Calculations on V$_2$AuS$_4$(110) surface (Imm2) (9.2 Å film) with r2SCAN yield a mean distance to the closest neighbouring atom of 2.277 Å, a height difference between the highest and lowest nuclei in the film of 8.331 Å and a shortest interatomic distance of 2.141 Å.

With HSE06, we obtain for NaYTl$_2$Cl$_6$(11$\bar{2}$0) surface (R$\bar{3}$) (11.3 Å film) a mean distance to the closest neighbouring atom of 2.703 Å, a height difference between the highest and lowest nuclei in the film of 10.32 Å and a shortest interatomic distance of 2.534 Å.

With r2SCAN, we obtain for the (001) surface of YZn3 (Pnma) (5.0 Å film) a mean distance to the closest neighbouring atom of 2.679 Å, a height difference between the highest and lowest nuclei in the film of 3.321 Å and a shortest interatomic distance of 2.567 Å.

Calculations on the (100) surface of CaPt2AlGe (P4/nmm) (8.2 Å film) with r2SCAN yield a mean distance to the closest neighbouring atom of 2.584 Å, a height difference between the highest and lowest nuclei in the film of 6.832 Å and a shortest interatomic distance of 2.418 Å.

With PBEsol, we obtain for a (100) film of ZrPd$_2$Zn$_2$ (about 11 Å thick (on the ordered crystal's own axes), with Ni for the outermost Pd) a mean distance to the closest neighbouring atom of 2.545 Å, a separation of the outermost nuclei along the surface normal of 9.376 Å and a first-neighbor distance from a substitutional site to the film's host atoms of 2.423 Å.

With r2SCAN, we obtain for PdHg(001) surface (P2$_1$3) (10.4 Å film) a mean distance to the closest neighbouring atom of 2.723 Å, a height difference between the highest and lowest nuclei in the film of 8.918 Å and a shortest interatomic distance of 2.642 Å.

With r2SCAN, we obtain for Ta$_4$Nb$_5$(100) surface (I4/mmm) (9.8 Å film) a mean distance to the closest neighbouring atom of 2.770 Å, a height difference between the highest and lowest nuclei in the film of 7.922 Å and a shortest interatomic distance of 2.723 Å.

Calculations on the (100) surface of AuAl (Pnma) (9.3 Å film) with r2SCAN yield a mean distance to the closest neighbouring atom of 2.539 Å, a height difference between the highest and lowest nuclei in the film of 7.893 Å and a shortest interatomic distance of 2.504 Å.

With r2SCAN, we obtain for LuCuAl(10$\bar{1}$0) surface (P$\bar{6}$2m) (12.1 Å film) a mean distance to the closest neighbouring atom of 2.654 Å, a height difference between the highest and lowest nuclei in the film of 10.86 Å and a shortest interatomic distance of 2.525 Å.

With r2SCAN, we obtain for CaPtZn$_2$(11$\bar{2}$0) surface (R3m) (4.4 Å film) a mean distance to the closest neighbouring atom of 2.602 Å, a height difference between the highest and lowest nuclei in the film of 2.645 Å and a shortest interatomic distance of 2.490 Å.

Calculations on Ca$_2$VIr$_3$(10$\bar{1}$0) surface (P6$_3$/mmc) (14.2 Å film) with r2SCAN yield a mean distance to the closest neighbouring atom of 2.660 Å, a height difference between the highest and lowest nuclei in the film of 13.20 Å and a shortest interatomic distance of 2.472 Å.

With HSE06, we obtain for the (010) surface of Cs2Cd2SPo2 (C2/m) (9.4 Å film) a mean distance to the closest neighbouring atom of 2.894 Å, a height difference between the highest and lowest nuclei in the film of 7.923 Å and a shortest interatomic distance of 2.430 Å.

With PBEsol, we obtain for Cu$_2$In$_2$Sb(110) surface (C2/m) (10.5 Å film) a mean distance to the closest neighbouring atom of 2.566 Å, a height difference between the highest and lowest nuclei in the film of 8.690 Å and a shortest interatomic distance of 2.455 Å.

With r2SCAN, we obtain for VW$_4$Si$_3$(100) surface (I4/mcm) (9.6 Å film) a mean distance to the closest neighbouring atom of 2.486 Å, a height difference between the highest and lowest nuclei in the film of 8.756 Å and a shortest interatomic distance of 2.410 Å.

Calculations on the (110) surface of RuCo2Al (Fm-3m) (6.1 Å film) with PBEsol yield a mean distance to the closest neighbouring atom of 2.445 Å, a height difference between the highest and lowest nuclei in the film of 4.237 Å and a shortest interatomic distance of 2.388 Å.

With PBEsol, we obtain for a (010) film of Ru$_2$PtGa$_3$ (about 13 Å thick ({110} on the underlying cubic axes), with Fe for the outermost Ru) a mean distance to the closest neighbouring atom of 2.564 Å, a separation of the outermost nuclei along the surface normal of 10.87 Å and a first-neighbor distance from a substitutional site to the film's host atoms of 2.504 Å.